{"formula": "NaGaCr2O4", "sg": "P3m1", "xc": "r2SCAN+U", "remark": "the magnetic order is undecided", "magnetic moment [μB per atom]": 0.00}
{"formula": "aluminum oxide Al4O5", "sg": "P2_1", "xc": "r²SCAN", "volume [Å³ per atom]": 9.8}
{"formula": "manganese iron fluoride MnFeF5", "sg": "C2/c", "xc": "r2SCAN+U", "largest atomic moment [μB]": 4.13, "magnetisation [T]": 0.00, "lead of parallel spins over the best other order [meV per magnetic atom]": -83}
{"formula": "Co2CuInMnSi", "sg": "R3m", "xc": "r²SCAN", "density [g/cm³]": 7.85, "energy above competing phases [meV/atom]": 135, "cohesive energy [eV/atom]": 4.15, "states at Fermi level [per eV per atom]": 0.35}